First-principles data

At the VASP (PBEsol) level, Ga-doped Ge (10^20.2 cm⁻³) grown at 650 °C (remark: an upper limit) shows a log10 of the compensating charge density in cm⁻³ of 12.